Computed values

compound & symmetry & method & remark & E_mix (ref. Nb5Rh and Nb5Cu, both Cmmm) [meV atom⁻¹] \\
\hline
Nb10CuRh & C2/m, no. 12 & HISS+SOC & doubtful: the cell and its end members may not have kept one structure & 1.455 \\